Formula; Symmetry; Case; Functional; Remark; Result; observed
Rh2O3(II)-type In2O3; -; (010)-plane biaxial strain: -1.5%; HSE06; -; lowest optical phonon at the zone centre (negative if imaginary) 100.2 cm⁻¹; -
Mg2Ca2Sr2As3P; No. 8; -; PET-OMat-S+D3(BJ) (machine-learned potential); -; "transverse speed of sound in a polycrystal 2.980 km/s; elastic Debye temperature 335.0 K"; -
ScCsS2; No. 166; -; LDA; -; "elastic constant C13 35.12 GPa; elastic constant C33 129.3 GPa; elastic constant C44 37.01 GPa; Poisson's ratio (Hill average) 0.251; longitudinal speed of sound in a polycrystal 5.041 km/s; transverse speed of sound in a polycrystal 2.908 km/s"; -
Ni2Co2AgNb; No. 44; -; PBEsol; -; "density 9.885 g/cm³; mean distance to the nearest neighbour 2.471 Å; lattice constant a 4.660 Å; lattice constant b 4.700 Å; lattice constant c 6.689 Å; mean distance from Co to its 6 nearest neighbours 2.345 Å"; -
CaCsRbH4; No. 107; -; PET-MAD-S 1.6 (machine-learned potential); -; bulk modulus 17 GPa; -
MnSiO3; R-3; -; PBEsol+U; -; largest spin moment on one atom 4.599 μB; -
AlNiCo2; No. 123; -; HSE03; -; magnetic moment 0.86 μB per atom; -
BaTiO3; Amm2; +0.75% shear strain between [001] and [010]; PBEsol; -; calculated band gap 2.12 eV; unstrained BaTiO3 (perovskite, P4mm): band gap = 3.3 eV (approximate)
AlIn2P2As; No. 156; -; PBEsol; -; "hole mass (harmonic mean over directions) 0.165 m_e; shear modulus (Hill average) 34.23 GPa; Young's modulus (Hill average) 88.02 GPa; elastic constant C11 121.3 GPa; elastic constant C12 45.86 GPa"; -
SnSrC; No. 129; -; r²SCAN; -; "density 5.210 g/cm³; mean distance to the nearest neighbour 2.266 Å; lattice constant a 4.070 Å; lattice constant c 8.403 Å; mean distance from the C site to its first shell of neighbours 2.034 Å"; -
orthorhombic GaLaO3; -; -; PBEsol; without LO-TO splitting; highest zone-center phonon 682 cm⁻¹; -
SnAu3CuSc; No. 160; -; PET-MAD-S 1.6 (machine-learned potential); -; formation energy -0.30 eV per atom; -